According to rev-vdW-DF2, MoVSe4 (Pmma) (remark: doubtful: it includes the strain energy of another functional's geometry) has an energy of formation of -0.7 eV/atom. At the PET-OMAD-S (machine-learned potential) level, Al₂AsIn₄P₃Sb₂ (R3) shows an energy of formation of -0.2 eV/atom. According to r²SCAN+D3(BJ), a sheet of Bi2SSeI2 (Pm) (1 layer) has an energy of formation of -0.6 eV/atom. At the r²SCAN+SOC level, HfSeTe₃ (Ama2) shows an energy of formation of -0.6 eV/atom.